First-principles data

diamond cubic Si (Fd-3m), platinum–tellurium defect pair (Pt_Si–Te_Si), net spin 1 μB at charge +1 and 0 μB at charge 0; HISS (remark: the spin is unsure); configuration coordinate displacement ΔQ for the +1/0 transition 2.88 amu^½ Å; ΔR_max between charge states +1 and 0 0.14 Å
baddeleyite-type HfO2, sulfur–hydrogen defect pair (S_O–H_i), on the O site with 3 Hf neighbours at a mean 2.08 Å, net spin 1 μB at charge 0 and 0 μB at charge -1; DD-r2SCAN (remark: one charge is never the lowest (negative U)); configuration coordinate displacement ΔQ for the 0/-1 transition 4.29 amu^½ Å; ΔR_max between charge states 0 and -1 0.56 Å
wurtzite AlN (P6_3mc), antimony on the nitrogen site (Sb_N), net spin 1 μB at charge +1 and 0 μB at charge 0; HISS; configuration coordinate displacement ΔQ for the +1/0 transition 1.56 amu^½ Å; ΔR_max between charge states +1 and 0 0.21 Å
α-Al2O3 (R-3c), Te on O's site, net spin 0 μB at charge 0 and 1 μB at charge -1; r2SCAN (remark: one charge is never the lowest (negative U); one charge would lose its carrier to a band); configuration coordinate displacement ΔQ for the 0/-1 transition 6.86 amu^½ Å; ΔR_max between charge states 0 and -1 0.82 Å